compound	case	functional	remark	result
CH3C(CH)O adsorbed on N/Ti-terminated TiN(100)	-	rev-vdW-DF2	-	shortest bond from adsorbate C to surface Ti 2.10 Å; shortest bond from adsorbate O to surface Ti 1.90 Å; C-H bond length within the adsorbate 1.10 Å; longest C-C bond length within the adsorbate 1.51 Å; C-O bond length within the adsorbate 1.34 Å
CO adsorbed on bare rutile TiO2(110)	coverage 0.87 per nm², intact	r2SCAN+rVV10	-	shortest bond from adsorbate C to surface Ti 2.41 Å; largest change in C-O bond length on adsorption -0.006 Å
CoCp(CO)2 adsorbed on bare C54-TiSi2(001)	non-dissociative adsorption, θ = 0.64 nm⁻²	rev-vdW-DF2	the thin slab distorts; the surface is metastable, as it has a lower form; at best metastable, as a reacted form is lower in r2SCAN+rVV10; a bond of the surface opens	shortest bond from adsorbate C to surface Ti 2.13 Å